bare Ni(111), ordered monolayer of the sulfonic acid C8H18O3S (R-SO3H → RSO3* + ½ H2, R = octyl), 3.21 molecules per nm², 1 per cell
functional: BEEF-vdW on rev-vdW-DF2 geometries
remark: not checked against measurements; uncertain by about 0.2 μB
spin moment of the ferromagnetic slab after coating minus that before: 0.2 μB per molecule